Computed values

Y4ZnS3 [I4/mmm] by r2SCAN → formation energy -1.80 eV/atom
Ag2CdO4 [I4_1/amd] by evGW0 → calculated band gap 2.21 eV
SrMgNi(PO4)2 [P-1] by r²SCAN+U → density 3.94 g/cm³, energy above competing phases -1 meV/atom
Al3Se4 [P-43m], wavelength: 633, thickness: 10 by PBEsol → least plasma energy over polarisations 3.93 eV, ratio of the second-greatest to the greatest of the three principal plasma energies 1, width of the clear window above the lowest plasmon 1.11 eV, reflectance at 633 nm 4 %, plasmonic quality −ε1/ε2 at 633 nm 0.00, lightness L* 38